Computed values

r2SCAN on r2SCAN+rVV10 geometries gives a free-standing (100) film of 6 cation layers cut from polar orthorhombic (Pca21) Hf0.5Zr0.5O2 (polar axis c, Hf and Zr in alternate planes, 1×2 cell, bare, doped with 2 Lu for Hf and 1 O vacancy per 51 Å² cell, dopants in the second cation layer at the face with the lower vacuum level before doping) (remark: not checked against measurements; the doped film is only metastable) a ΔE$_{sol}$ for host + bixbyite Lu$_2$O$_3$ → Lu-doped host + monoclinic HfO$_2$ of 0.459 eV per Lu and a ΔE$_{vac}$(doped) − ΔE$_{vac}$(undoped), both taken as the originally higher-E$_{vac}$ face minus the originally lower one of -0.53 eV.
LDA on r2SCAN+rVV10 geometries predicts that a free-standing (0001) film of 7 cation layers cut from wurtzite (P63mc) AlN (2×2 cell, with 3 × (OH⁻ added on the positive face and H⁺ added on the negative face), doped with 1 Lu for Al per 33 Å² cell, dopants in the outermost cation layer at the polarization's negative face) (remark: not checked against measurements) has a solution energy (taking up rock-salt LuN and giving off wurtzite AlN) of 2.022 eV per Lu.
one-shot HSE06 on r2SCAN+rVV10 orbitals and geometries predicts that a free-standing (001) film of 6 cation layers cut from monoclinic (P21/c) HfO2 (2×1 cell, bare, doped with 2 Lu for Hf and 1 O vacancy per 53 Å² cell, dopants in the second cation layer) (remark: not checked against measurements; includes a move of the O vacancy to the surface) has a ΔE$_{sol}$ for host + bixbyite Lu$_2$O$_3$ → Lu-doped host + monoclinic HfO$_2$ of 0.287 eV per Lu.